| crystal | space group | method | result |
|---|---|---|---|
| LN-type zinc metatitanate | - | the study of doping limits (r2SCAN, against HSE06's band edges) | E$_{pin}$(p-type) − E$_{VBM}$ 2.04 eV; n-type doping limit below the CBM 0.91 eV |
| AgGeSiP$_{3}$ | Cm, no. 8 | the study of doping limits (r2SCAN, against HSE06's band edges) | E$_{pin}$(p-type) − E$_{VBM}$ -1.26 eV |
| CuAlSnS$_{4}$ | P4$_{1}$22, no. 91 | the study of doping limits (r2SCAN+rVV10, against HSE06's band edges) | E$_{pin}$(p-type) − E$_{VBM}$ 0.42 eV; n-type doping limit below the CBM 0.17 eV |
| hexagonal YGaO3 | P63cm | the study of doping limits (r2SCAN, against HSE06's band edges) | E$_{pin}$(p-type) − E$_{VBM}$ 1.71 eV |
| Ga$_{4}$SnSb$_{2}$S | I-42m, no. 121 | the study of doping limits (r2SCAN+rVV10, against HSE06's band edges) | E$_{pin}$(p-type) − E$_{VBM}$ 0.22 eV; n-type doping limit below the CBM 0.48 eV; lower of the two doping limits, each measured into the gap from its band edge 0.22 eV |
| Ag$_{2}$HgGeTe$_{4}$ | I-42m, no. 121 | the study of doping limits (r2SCAN+rVV10, against HSE06's band edges) | E$_{pin}$(p-type) − E$_{VBM}$ -0.01 eV; n-type doping limit below the CBM -0.067 eV |
| MgAl$_{2}$GeN$_{4}$ | Pmn2$_{1}$, no. 31 | the study of doping limits (r2SCAN+rVV10, against HSE06's band edges) | E$_{pin}$(p-type) − E$_{VBM}$ 1.80 eV; n-type doping limit below the CBM 1.88 eV; lower of the two doping limits, each measured into the gap from its band edge 1.80 eV |
| CaTm2Ge4O12 | P4/nbm | the study of doping limits (r2SCAN, against HSE06's band edges) | E$_{pin}$(p-type) − E$_{VBM}$ 2.63 eV; n-type doping limit below the CBM 1.43 eV |
| Hf$_{7}$TiO$_{16}$ | P-1, no. 2 | the study of doping limits (r2SCAN, against HSE06's band edges) | E$_{pin}$(p-type) − E$_{VBM}$ 0.96 eV |
| Mg3SeS2 | P-3m1 | the study of doping limits (r2SCAN+rVV10, against HSE06's band edges) | E$_{pin}$(p-type) − E$_{VBM}$ -0.21 eV; n-type doping limit below the CBM 0.01 eV |
| ZnGa$_{4}$Sb$_{4}$Te | R3m, no. 160 | the study of doping limits (r2SCAN, against HSE06's band edges) | E$_{pin}$(p-type) − E$_{VBM}$ -0.33 eV; n-type doping limit below the CBM 0.28 eV |
| Sr3WN4 | C2/c | the study of doping limits (r2SCAN+rVV10, against HSE06's band edges) | E$_{pin}$(p-type) − E$_{VBM}$ 1.25 eV |